With RPBE, we obtain for the N2/RuAl(110) adsorption system with a bare substrate (adsorbed as the whole molecule, 1.00 per square nanometre) a length of the shortest adsorbate-to-surface N-Ru bond of 1.98 Å. Calculations on benzotriazole adsorbed on bare Ru(0001) (adsorbed as the whole molecule, 0.99 per square nanometre) with r2SCAN+rVV10 yield a length of the shortest adsorbate-to-surface N-Ru bond of 2.11 Å, a length of the shortest adsorbate-to-surface C-Ru bond of 2.19 Å, a largest Δd(N-N) on adsorption of 0.139 Å, a largest Δd(C-C) on adsorption of 0.090 Å and a largest Δd(C-N) on adsorption of 0.064 Å.